Q: What does r²SCAN give for interstitial C in Ta4N5 in I4/m (most stable site, C next to 1 N, host N displaced off the lattice sites)?
A: The lowest of the three local vibrational mode energies of C (host atoms fixed) is 93 meV, the C LVM energy (middle of 3 modes, fixed host) is 93 meV and the vibrational quantum hν of C in a rigid host (stiffest of three modes) is 93 meV.